Computed values

HfZr3N4 (space group P-3m1), P-3m1 order with 25% unlike pairs by DFT-PBE -> density of states within about 0.4 eV of the Fermi energy 0.274 states/eV per atom, total-energy difference E − E(ordered P-6m2) 0.077 meV atom⁻¹
trigonal AgSbOTe (space group P3m1, No. 156), at 2 GPa by revPBE+D3(BJ) -> density of states within about 0.4 eV of the Fermi energy 0.406 states/eV per atom
rhombohedral ordered Si3.5Ge0.5C3 (space group R3m, No. 160), at 1 GPa by GFN1-xTB (tight binding) -> density of states within about 0.4 eV of the Fermi energy 0.207 states/eV per atom
tetragonal As4Ga3AlN8 (space group P-4, No. 81) by DFT-PBE -> density of states within about 0.4 eV of the Fermi energy 0.082 states/eV per atom
orthorhombic MnB4 (manganese boride) (space group Pnnm, No. 58), spins ferromagnetic by revPBE -> density of states within about 0.4 eV of the Fermi energy 0.199 states/eV per atom, spin polarisation near the Fermi level -2.59 %, maximum atom-resolved spin moment 0.599 Bohr magnetons
trigonal Si3C (space group P3m1, No. 156), at 6 GPa by DFT-PBEsol -> density of states within about 0.4 eV of the Fermi energy 0.295 states/eV per atom
KCo2Zn9 (space group P6/mmm), at 9 GPa by DFT (LDA) -> density of states within about 0.4 eV of the Fermi energy 0.655 states/eV per atom
trigonal HfTi5N6 (hafnium titanium nitride) (space group P-31m, No. 162) by r²SCAN+SOC -> density of states within about 0.4 eV of the Fermi energy 0.422 states/eV per atom
monoclinic Ta3Nb3C2N4 (space group Pm, No. 6) by DFT-PBEsol -> density of states within about 0.4 eV of the Fermi energy 0.245 states/eV per atom
trigonal GeV7C7Sn (space group P3m1, No. 156) by DFT-PBE -> density of states within about 0.4 eV of the Fermi energy 0.722 states/eV per atom
rhombohedral Co3NiSi8 (cobalt nickel silicide) (space group R-3m, No. 166), +3% biaxial strain in the (0001) plane, other dimensions held by DFT-PBE -> density of states within about 0.4 eV of the Fermi energy 0.321 states/eV per atom, strain energy Es 26.62 meV atom⁻¹, ⟨σ∥⟩ (tension positive) 10.56 GPa
monoclinic MoTiSe3Te (space group P2_1/m, No. 11), +0.5% uniaxial strain along [100] by r²SCAN+rVV10 -> density of states within about 0.4 eV of the Fermi energy 0.294 states/eV per atom
monoclinic CrVCN (space group Pm, No. 6), on the lattice of CrHfCN by DFT-PBEsol (remark: doubtful) -> density of states within about 0.4 eV of the Fermi energy 0.734 states/eV per atom, spin polarisation near the Fermi level 22.13 %, maximum atom-resolved spin moment 1.880 Bohr magnetons
orthorhombic SrRuO3 (strontium ruthenium oxide) (space group Pnma, No. 62), +1.2% biaxial strain in the (100) plane by TPSS -> density of states within about 0.4 eV of the Fermi energy 0.854 states/eV per atom
trigonal HfTiVN3 (hafnium titanium vanadium nitride) (space group P3m1, No. 156) by PW91 -> density of states within about 0.4 eV of the Fermi energy 0.535 states/eV per atom
trigonal Ga3N2P (space group P3m1, No. 156) by LAK -> density of states within about 0.4 eV of the Fermi energy 0.034 states/eV per atom